Computed values

Task: estimate the PBEsol result for PtTiSi [F-43m].
Answer: average volume per atom 16.6 Å3/atom